Task: estimate the r2SCAN+rVV10 shifted to the HSE06 gap result for NpHgRbTe₃ (Cmcm).
Answer: direct absorption at 589 nm 11 per μm and efficiency of an ideal solar cell 0.5 μm thick by direct absorption 20.0 %

Task: estimate the r2SCAN+U+rVV10 shifted to the HSE06 gap result for Fe₂EuBr₈ (C2/m).
Answer: direct absorption at 589 nm 6.8 per μm

Task: estimate the r2SCAN+rVV10 shifted to the HSE06 gap result for TaS₄ (C2/c).
Answer: direct absorption at 589 nm 19 per μm

Q: What does r2SCAN+rVV10 shifted to the HSE06 gap give for Na₂SbBr₅ (C2)?
A: The direct absorption at 589 nm is 15 per μm.

Q: What does r2SCAN shifted to the HSE06 gap give for Pa₂LiRbS₅ (I4/mcm)?
A: The direct absorption at 589 nm is 6.1 per μm.

Q: What does r2SCAN+U+rVV10 shifted to the HSE06 gap give for NbTiI₆ (C2/m)?
A: The direct absorption at 589 nm is 5.8 per μm.

Task: estimate the r2SCAN+U shifted to the HSE06 gap result for CaV4O6 (P21/m).
Answer: direct absorption at 589 nm 5.5 per μm

Q: What does r2SCAN+rVV10 shifted to the HSE06 gap give for KIrH2Cl8 (P-1)?
A: The direct absorption at 589 nm is 19 per μm.

Q: What does r2SCAN+rVV10 shifted to the HSE06 gap give for K2PdPo2 (Immm)?
A: The direct absorption at 589 nm is 38 per μm.

Q: What does r2SCAN shifted to the HSE06 gap give for Ag₃SrF₆ (Cmmm)?
A: The direct absorption at 589 nm is 16 per μm.

Q: What does r2SCAN shifted to the HSE06 gap give for Ag₅Tl₂F₁₂ (P1̄)?
A: The direct absorption at 589 nm is 10 per μm.

Q: What does r2SCAN+rVV10 shifted to the HSE06 gap give for AuCuRbBr₆ (P1)?
A: The direct absorption at 589 nm is 3.3 per μm.